| compound | space group | case | functional | remark | maximum zone-center phonon frequency (no LO-TO splitting) [cm-1] |
|---|---|---|---|---|---|
| B2 CoGa | Pm-3m | - | PBEsol | without LO-TO splitting | 243 |
| AuBeAs | P6_3mc | - | PBEsol | without LO-TO splitting | 500 |
| ordered Sc0.5In0.5N | P2/m | - | LDA | without LO-TO splitting | 615 |
| D1a MoNi4 | - | -1.5% isotropic strain within the (001) plane | PBEsol | without LO-TO splitting | 277 |